Calculated properties

At the G0W0@ωB97X-D3(BJ)//ωB97X-D3(BJ) level, gaseous SbCl3(py) (name: trichloro(pyridine)antimony) (remark: not checked against measurements) shows a binding energy of occupied level 20 (counted from the highest, with levels of like energy grouped) of 23.8 eV, a binding energy of occupied level 21 (counted from the highest, with levels of like energy grouped) of 24.4 eV, a binding energy of occupied level 22 (counted from the highest, with levels of like energy grouped) of 25.0 eV, a binding energy of occupied level 23 (counted from the highest, with levels of like energy grouped) of 25.3 eV, a binding energy of occupied level 24 (counted from the highest, with levels of like energy grouped) of 25.9 eV and a binding energy of occupied level 25 (counted from the highest, with levels of like energy grouped) of 29.9 eV. According to G0W0@ωB97X-D3(BJ)//ωB97X-D3(BJ), gaseous SnMe3(NEt2) (name: (diethylamido)trimethyltin) (remark: not checked against measurements) has a binding energy of occupied level 20 (counted from the highest, with levels of like energy grouped) of 27.0 eV.